{"compound": "Am2 Br1 Cl1 O2", "space_group": "P4mm", "system": "ε_biax = +1% in the (100) plane", "method": "r2SCAN", "remark": "doubtful", "near-Fermi-level density of states (DOS, window half-width ≈ 0.2 eV) [states/eV per atom]": 0.680, "spin polarisation of the electronic states near the Fermi level [%]": 100}
{"compound": "MgTaBi", "space_group": "P4/nmm", "method": "LDA", "near-Fermi-level density of states (DOS, window half-width ≈ 0.2 eV) [states/eV per atom]": 0.805}
{"compound": "Co2 Si2 Ti1", "space_group": "I4/mmm", "method": "WC", "near-Fermi-level density of states (DOS, window half-width ≈ 0.2 eV) [states/eV per atom]": 0.549}
{"compound": "rutile tantalum(IV) oxide", "space_group": "P42/mnm", "system": "-3.6% biaxial (110) strain at constant perpendicular cell length", "method": "optB88-vdW", "near-Fermi-level density of states (DOS, window half-width ≈ 0.2 eV) [states/eV per atom]": 0.332}
{"compound": "Fe3Al", "space_group": "Fm-3m", "method": "PBEsol", "near-Fermi-level density of states (DOS, window half-width ≈ 0.2 eV) [states/eV per atom]": 0.889, "average electron speed at the Fermi level [10⁵ m/s]": 2.394, "spin polarisation of the electronic states near the Fermi level [%]": -36.16, "largest on-site spin moment [μB]": 2.307, "MAE (positive for easy axis) [meV atom⁻¹]": 0.000, "magnetocrystalline anisotropy energy density (positive for an easy axis) [MJ/m³]": 0.000, "measured": "ordered moment 1.46 μB (D03, for Fe, Fe1 site), magnetic anisotropy constant -0.008 MJ/m³ (298 K, annealed, fully ordered, 13.9 wt% Al)"}
{"compound": "BaRh2Sb2", "space_group": "I4/mmm", "system": "on the lattice of BaRh2As2", "method": "PBEsol", "near-Fermi-level density of states (DOS, window half-width ≈ 0.2 eV) [states/eV per atom]": 0.471}
{"compound": "Ca1 O6 Pb2 Ru1", "space_group": "R-3", "system": "under uniaxial strain of +3% in the [1-100] direction", "method": "r2SCAN", "near-Fermi-level density of states (DOS, window half-width ≈ 0.2 eV) [states/eV per atom]": 0.206, "spin polarisation of the electronic states near the Fermi level [%]": 98.33, "largest on-site spin moment [μB]": 1.329, "strain-induced change in total energy [meV atom⁻¹]": 3.984, "longitudinal stress in uniaxial tension (+) or compression (−) [GPa]": 3.014}
{"compound": "Al3 V4", "space_group": "I4/mmm", "method": "TM", "near-Fermi-level density of states (DOS, window half-width ≈ 0.2 eV) [states/eV per atom]": 0.590}
{"compound": "Mg1 Pt4 Sn2 Sr1", "space_group": "R-3m", "method": "rSCAN", "near-Fermi-level density of states (DOS, window half-width ≈ 0.2 eV) [states/eV per atom]": 0.329}
{"compound": "Br6 Mn1 Ru1", "space_group": "C2/m", "method": "r2SCAN+rVV10", "near-Fermi-level density of states (DOS, window half-width ≈ 0.2 eV) [states/eV per atom]": 0.332, "spin polarisation of the electronic states near the Fermi level [%]": -9.60, "largest on-site spin moment [μB]": 4.417}
{"compound": "Cr2 Mn1", "space_group": "C2/m", "system": "ε_biax = -1.5% in the (010) plane", "method": "r2SCAN", "near-Fermi-level density of states (DOS, window half-width ≈ 0.2 eV) [states/eV per atom]": 1.090, "strain-induced change in total energy [meV atom⁻¹]": 9.115, "avg. in-plane stress (+ = tension) [GPa]": -8.961}
{"compound": "Al4 Cu1 Ir2", "space_group": "R-3m", "system": "ε_biax = +1.5% in the (0001) plane", "method": "LDA", "near-Fermi-level density of states (DOS, window half-width ≈ 0.2 eV) [states/eV per atom]": 0.251}